Calculated properties

Ge1 Na2 Rh2 S6 (C2/m) by r2SCAN meta-GGA → volume 19.4 Å³ per atom